the Ca-Pd-Ga compound CaPdGa4 in #63 was studied in PET-OMat-S (machine-learned potential), where its bulk modulus equals 64 GPa.

IrBO3 in #167 was studied in r²SCAN, where its Hill-averaged shear modulus GH equals 108.8 GPa, its polycrystalline Young's modulus (Hill) equals 284.7 GPa, its elastic constant C11 equals 478.7 GPa, its elastic constant C12 equals 202.9 GPa and its elastic constant C13 equals 193.8 GPa.

the Mo-Rh compound MoRh4 in #139 was studied in GGA-PBEsol, where its heat of formation equals -0.09 eV atom⁻¹.

Within SCAN+rVV10, hafnium vanadium tin sulfide (HfV2SnS8) in #10 (spins ferromagnetic) is found to have a DOS near EF (about ±0.4 eV) of 0.345 states/eV per atom, a spin polarisation near the Fermi level of 77.49 % and a maximum site-projected spin moment of 1.281 Bohr magnetons.

Within PBEsol+D3, C24H22N2O4 in #2 (at 1.5 GPa) is found to have a reciprocal of the direction-averaged inverse hole effective mass of 1.670 m_0.

Mg2Si2SbPAs2 in #5 was studied in r²SCAN, where its reciprocal of the direction-averaged inverse hole effective mass equals 0.271 m_0.

Within r²SCAN, lutetium magnesium fluoride (LuMgF5) in #15 is found to have a heat of formation of -4.14 eV atom⁻¹.

Within HSE06+D3(BJ), InPS in C2/m is found to have a theoretical direct gap Eg,dir of 1.779 eV.

Within rev-vdW-DF2, bismuth sulfide (BiS2) in #12 is found to have a theoretical direct gap Eg,dir of 1.245 eV.

plutonium iridium silicide (PuIr2Si2) in #129 (+1.5% uniaxial strain along [110]) was studied in GGA-PBEsol (remark: not the ground state), where its DOS near EF (about ±0.2 eV) equals 2.124 states/eV per atom, its spin polarisation near the Fermi level equals 76.91 %, its maximum site-projected spin moment equals 4.766 Bohr magnetons, its energy relative to the unstrained structure equals 2.102 meV atom⁻¹ and its stress along the uniaxial loading direction (positive for tension) equals 2.628 GPa.

Within HSE, tantalum vanadium titanium selenide (TaVTi2Se8) in #2 is found to have a DOS near EF (about ±0.4 eV) of 0.138 states/eV per atom, a spin polarisation near the Fermi level of 7.97 % and a maximum site-projected spin moment of 1.846 Bohr magnetons.

nickel gold silicide (Ni9AuSi2) in #123 was studied in SevenNet-l3i5 (machine-learned potential), where its Hill-averaged shear modulus GH equals 59.63 GPa, its polycrystalline Young's modulus (Hill) equals 162.7 GPa, its elastic constant C11 equals 247.8 GPa, its elastic constant C12 equals 169.5 GPa, its elastic constant C13 equals 178.5 GPa and its elastic constant C33 equals 251.0 GPa.

Within v2-sregTM, TiZrCN in R3m (-0.8% uniaxial strain along [1-100]) is found to have a theoretical VBM–CBM gap of 0.00 eV.

Within r2SCAN+D3(BJ), C6H4BBrO2 in #15 (-1.5% biaxial strain in the (001) plane) (remark: doubtful) is found to have a reciprocal of the direction-averaged inverse hole effective mass of 2.840 m_0.

NbSBr2 in #5 was studied in rev-vdW-DF2, where its V/N equals 26.0 A^3/atom.

hafnium titanium silicide (HfTiSi) in #129 was studied in PET-MAD-S 1.6 (machine-learned potential), where its V/N equals 17.2 A^3/atom.

Within TM, Al3N2As in #36 is found to have an effective mass of electrons of 0.34 m_0.

Within MVS, Cd5HgSTe5 in #25 is found to have a reciprocal of the direction-averaged inverse hole effective mass of 0.350 m_0.

Within AM05, ordered Ta0.5Nb0.5Co2 in #164 is found to have a theoretical VBM–CBM gap of 0.00 eV.

hafnium zirconium titanium oxide (Hf2ZrTiO8) in #12 (+1.5% biaxial strain in the (001) plane, other dimensions held) was studied in r²SCAN, where its reciprocal of the direction-averaged inverse hole effective mass equals 2.145 m_0, its energy relative to the unstrained structure equals 8.499 meV atom⁻¹ and its avg. in-plane stress (+ = tension) equals 7.718 GPa.

Within PET-OMat-S (machine-learned potential), the Ag-Cu-Bi compound AgCu2Bi4 in #166 is found to have a Hill-averaged shear modulus GH of 8.92 GPa, a polycrystalline Young's modulus (Hill) of 25.40 GPa, an elastic constant C11 of 71.68 GPa, an elastic constant C12 of 52.56 GPa, an elastic constant C13 of 50.90 GPa and an elastic constant C33 of 58.34 GPa.

Within optB88-vdW, Pd6MnNiS8 in P2/m (+1% uniaxial strain along [100]) is found to have a magnetization M of 0.23 Bohr magnetons per atom.

Within SevenNet-0 (machine-learned potential), the Mn-Co-Cd compound Mn2CoCd in #216 (remark: not the ground state) is found to have a V/N of 14.9 A^3/atom.

AgAlSiS4 in #5 was studied in GGA-PBEsol, where its heat of formation equals -0.68 eV atom⁻¹.